Simulation summary

We ran PBEsol on r2SCAN+rVV10 geometries on a free-standing (101) film of 6 cation layers cut from tetragonal (P42/nmc) HfO2 (indexed on a 3.6 × 3.6 × 5.2 Å cell, bare, doped with 2 Nd for Hf and 1 O vacancy per 45 Å² cell, dopants in the second cation layer) (remark: not checked against measurements; the doped film is only metastable) and found that its solution energy (taking up hexagonal Nd2O3 and giving off monoclinic HfO2) is -0.604 eV per Nd and its change in the vacuum level difference across the slab relative to the undoped slab (surface closer to the dopants minus surface farther away) is -1.24 eV.